Calculated properties

Compound	Symmetry	Case	Theory	Remark	Result
Li$_{4}$CuNBr$_{2}$	Immm	-	WC	-	calculated widest DOS gap near the Fermi level E$_{F}$ 1.031 eV; calculated HOMO-LUMO energy gap ΔE$_{HL}$ 1.031 eV
ZnIn$_{8}$	I4/mmm	(1 0 1) face, 8.2 Å thick	DFT (PBEsol)	-	electron work function 3.97 eV
FeRuGa	Pm	-	HSE06 hybrid DFT	-	N(E) within ~0.4 eV of E$_{F}$ 0.265 states/eV per atom; near-E$_{F}$ spin polarization -32.60 %; highest spin magnetic moment among all atomic sites 3.534 μ_B
Hf2CuGe	P21/m	(001) surface, 14.0 Å film	PET-OMat-S (machine-learned potential)	-	surface energy γ 1.93 J/m2
VMn$_{2}$Al$_{5}$	I4/mmm	neutral missing vanadium atom, 32 atoms/cell	SOGGA	-	N(E) within ~0.4 eV of E$_{F}$ 0.520 states/eV per atom; near-E$_{F}$ spin polarization -18.07 %; total spin magnetic moment of the cell 18.79 μ_B; highest spin magnetic moment among all atomic sites 2.448 μ_B
BaAuSn	Imm2	-	r2SCAN meta-GGA	-	N(E) within ~0.4 eV of E$_{F}$ 0.352 states/eV per atom
Sr$_{2}$LaTe$_{3}$	P-3m1	(11-20) face, 9.2 Å thick	DFT (PBEsol)	-	N(E) within ~0.2 eV of E$_{F}$ 0.370 states/eV per atom
Zr2TiSi2	P4/mbm	(100) surface, 6.8 Å film	GAM	doubtful: it includes the strain energy of another functional's geometry	surface energy γ 2.79 J/m2
Ti3NbC2N2	R3m	(11-20) surface, 4.6 Å film	r2SCAN meta-GGA	-	electron work function 3.60 eV
Hf$_{4}$CuZn	P4/mcc	neutral missing Cu atom, 24-atom supercell, referenced to the pure elements	DFT (PBEsol)	-	formation enthalpy 1.45 eV
YAgS2	C2	(100) surface, 16.6 Å film	HISS	-	calculated lowest direct band-gap energy E$_{dir}$ 2.877 eV
Rh4Co	I4/m	(110) surface, 4.2 Å film	r2SCAN+rVV10	-	net magnetic moment μ 1.51 μB/atom